{"formula": "hexagonal CeLaBr6", "sg": "P-6, no. 174", "xc": "r2SCAN+U", "magnetic moment [μB per atom]": 0.12}
{"formula": "triclinic C10H8FNO2S", "sg": "P-1, no. 2", "xc": "r2SCAN+rVV10 shifted to the HSE06 gap", "onset of direct absorption at 1 per μm [eV]": 5.15, "calculated onset above band gap [eV]": 0.06, "onset of direct absorption at 10 per μm [eV]": 5.16, "direct absorption at 589 nm [per μm]": 0.00, "efficiency of an ideal solar cell 0.5 μm thick by direct absorption [%]": 0.0}
{"formula": "hexagonal In3NiCa3Si2", "sg": "P-62m, no. 189", "xc": "r2SCAN", "reflectance (450 nm) [%]": 49, "reflectance (550 nm) [%]": 57, "reflectance (633 nm) [%]": 58, "reflectance (650 nm) [%]": 58}
{"formula": "SrRh2P2", "sg": "P3221", "xc": "r2SCAN", "gap slope with pressure [meV/GPa]": 11.8, "calculated gap slope with log volume [eV]": -1.45, "calculated least direct gap slope with log volume [eV]": -1.38, "hydrostatic bulk modulus [GPa]": 124}
{"formula": "monoclinic U3HgCs2S8", "sg": "Cm, no. 8", "xc": "r2SCAN+rVV10", "states at the Fermi level per eV per atom of its element (Hg 5d)": 0.00, "states at the Fermi level per eV per atom of its element (U 6d)": 0.036, "states at the Fermi level per eV per atom of its element (U 5f)": 0.57, "states at the Fermi level per eV per atom of its element (S 3p)": 0.016}
{"formula": "Zr4C2Bi", "sg": "R-3m", "xc": "r2SCAN", "volume [Å³ per atom]": 18.3}
{"formula": "monoclinic C2H5AgN2O5", "sg": "P21/c, no. 14", "xc": "r2SCAN+rVV10", "mean Bader charge (Ag) [e]": 0.69, "mean Bader charge (C) [e]": 1.01, "mean Bader charge (O) [e]": -0.84, "mean Bader charge (N) [e]": -0.13, "mean Bader charge (H) [e]": 0.35}
{"formula": "CsBaMoF6", "sg": "Imma", "xc": "r2SCAN+U", "calculated least direct gap [eV]": 3.64}